{"compound": "LaCl3", "space_group": "Pnma", "method": "r²SCAN", "net moment [μB/atom]": 0.0}
{"compound": "NiFeZr2Si2", "space_group": "P-62m, No. 189", "method": "r²SCAN", "net moment [μB/atom]": 0.0}
{"compound": "RhMnSb", "space_group": "P4/nmm, No. 129", "method": "PBE", "net moment [μB/atom]": 1.2, "experiment": "RhMnSb (C1_b half-Heusler, F-43m): saturation moment per atom 1.21 μB"}
{"compound": "MnBaSb2", "space_group": "P4/nmm, No. 129", "method": "PBE", "net moment [μB/atom]": 0.0}
{"compound": "Hf6B3Te4", "space_group": "R-3m, No. 166", "method": "r²SCAN+rVV10", "net moment [μB/atom]": 0.0}
{"compound": "PdHgCs2Cl6", "space_group": "Fm-3m, No. 225", "method": "r²SCAN", "net moment [μB/atom]": 0.0}
{"compound": "Co2La3SrO8", "space_group": "Cm, No. 8", "method": "PBE+U", "remark": "the magnetic order is undecided", "net moment [μB/atom]": 0.2}
{"compound": "Ac2Pt2Bi", "space_group": "P4/mbm", "method": "PBE", "net moment [μB/atom]": 0.0}
{"compound": "IrV2B2", "space_group": "Pnnm, No. 58", "method": "r²SCAN", "net moment [μB/atom]": 0.0}
{"compound": "LiB2H7", "space_group": "I-4, No. 82", "method": "PBE", "net moment [μB/atom]": 0.0}
{"compound": "NaMnF3", "space_group": "P1", "method": "r²SCAN", "net moment [μB/atom]": 0.8}
{"compound": "potassium hexafluorozirconate (K2ZrF6)", "space_group": "I4/mmm, No. 139", "method": "HSE06", "net moment [μB/atom]": 0.0}
{"compound": "ZnCu2SiTe4", "space_group": "P-42c, No. 112", "method": "r²SCAN", "net moment [μB/atom]": 0.0}
{"compound": "BiTlF6", "space_group": "P-6m2, No. 187", "method": "r²SCAN", "net moment [μB/atom]": 0.0}
{"compound": "Cd2Co15Lu2", "space_group": "R-3m, No. 166", "method": "r²SCAN", "net moment [μB/atom]": 1.3}
{"compound": "NaLiTa2O6", "space_group": "I4/mmm", "method": "r²SCAN", "net moment [μB/atom]": 0.0}
{"compound": "Co2Rb3O5", "space_group": "Cm, No. 8", "method": "r²SCAN+U", "remark": "the magnetic order is undecided", "net moment [μB/atom]": 0.1}
{"compound": "MgHF3·H2O", "space_group": "P1, No. 1", "method": "r²SCAN", "net moment [μB/atom]": 0.0}
{"compound": "MnLaPO", "space_group": "P4/nmm, No. 129", "method": "HSE06", "net moment [μB/atom]": 0.0}
{"compound": "MgYB8", "space_group": "Cmmm, No. 65", "method": "r²SCAN", "net moment [μB/atom]": 0.0}
{"compound": "Sr2Ba3As4", "space_group": "Cmc2_1, No. 36", "method": "r²SCAN", "net moment [μB/atom]": 0.0}
{"compound": "InCa2RbI6", "space_group": "Pmn2_1, No. 31", "method": "r²SCAN+rVV10", "net moment [μB/atom]": 0.0}
{"compound": "Li2VCl4", "space_group": "Imma", "method": "r²SCAN+U+rVV10", "net moment [μB/atom]": 0.0}
{"compound": "NbHfLuO6", "space_group": "Cm, No. 8", "method": "r²SCAN", "net moment [μB/atom]": 0.0}